Simulation summary

| Crystal | Case | Functional | Remark | Calculated shift in bandgap energy from the undoped to the doped crystal (host-like band edges) [eV] |
|---|---|---|---|---|
| Zn2SnO4 (P4122) with Ge on 25% of the Sn sites (3.1×10²¹ cm⁻³) | periodic array of neutral dopants, at the undoped r2SCAN lattice, no spin-orbit coupling | r2SCAN | the same calculation in HSE06 missed its lab check; other states lie between the host-like edges | -0.054 |
| GaP (F-43m) with Mg replacing 1.56% of the Ga atoms (3.9×10²⁰ cm⁻³) | neutral dopants in a periodic supercell, undoped r2SCAN lattice parameters, without SOC | TASK on r2SCAN geometries | the same calculation in HSE06 missed its lab check | -0.018 |
| P3̅m1 HfS₂ with V at 3.1×10²⁰ cm⁻³ on 2.08% of Hf sites | layered bulk, periodic dopants (q = 0), undoped r2SCAN+rVV10 cell, w/o SOC | LAK on r2SCAN+rVV10 geometries | not checked against measurements; other states lie between the host-like edges | 0.013 |
| Sn-substituted BP (F-43m, B-site dopant fraction 6.25%, dopant concentration 2.7×10²¹ cm⁻³) | neutral dopants in a periodic supercell, undoped r2SCAN lattice parameters, without SOC | r2SCAN | the same calculation in HSE06 missed its lab check | -0.286 |
| 3C-SiC:O (F-43m, [O] = 3.0×10²¹ cm⁻³, 6.25% of Si sites) | neutral dopants in a periodic supercell, undoped r2SCAN lattice parameters, C2v site symmetry, without SOC | TASK on r2SCAN geometries | not checked against measurements; other states lie between the host-like edges | 0.458 |
| BP (F-43m) with C on 1.56% of the P sites (6.7×10²⁰ cm⁻³) | periodic array of neutral dopants, at the undoped r2SCAN lattice, no spin-orbit coupling | HSE06 on r2SCAN geometries | this method missed its lab check | -0.041 |
| 2H-MoSe2 (P63/mmc) with Os on 4.17% of the Mo sites (6.7×10²⁰ cm⁻³) | bulk layered crystal, periodic array of neutral dopants, at the undoped r2SCAN+rVV10 lattice, site symmetry mm2, no spin-orbit coupling | r2SCAN on r2SCAN+rVV10 geometries | not checked against measurements; another form is close in energy, and other methods may prefer it; other states lie between the host-like edges | 0.006 |
| Zn2SnO4 (P4122) with Ce on 3.12% of the Zn sites (7.7×10²⁰ cm⁻³) | periodic array of neutral dopants, site beside 4 O, at the undoped r2SCAN lattice, no spin-orbit coupling | TASK on r2SCAN geometries | the same calculation in HSE06 missed its lab check; the relaxation didn't fully converge | 0.052 |
| InGaZnO4 (R3m) with Y on 11.1% of the Zn sites (1.4×10²¹ cm⁻³) | crystal with Ga and Zn in separate layers, periodic array of neutral dopants, at the undoped r2SCAN lattice, no spin-orbit coupling | HSE06 on r2SCAN geometries | this method missed its lab check | 0.034 |
| ZnSe (F-43m) with P replacing 3.12% of the Se atoms (6.9×10²⁰ cm⁻³) | neutral dopants in a periodic supercell, undoped r2SCAN lattice parameters, without SOC | LAK on r2SCAN geometries | the same calculation in HSE06 missed its lab check | -0.053 |
| GaSb (F-43m) with Cd replacing 3.12% of the Ga atoms (5.5×10²⁰ cm⁻³) | periodic dopant array, charge state q = 0, cell fixed to the undoped r2SCAN+rVV10 lattice, no SOC | TASK on r2SCAN geometries | the same calculation in HSE06 missed its lab check | -0.026 |
| P-4m2 phase of Si₃Ge with selenium substituted for 2.08% of its silicon atoms (7.5×10²⁰ dopants per cm³) | long-range-ordered alloy, q = 0 dopant with periodic images, nearest neighbors 2 Si and 2 Ge, r2SCAN lattice of the undoped host, site point group mm2, no SOC | HSE06 on r2SCAN geometries | not checked against measurements; another form is close in energy, and other methods may prefer it; its carriers are neither clearly free nor bound | 0.031 |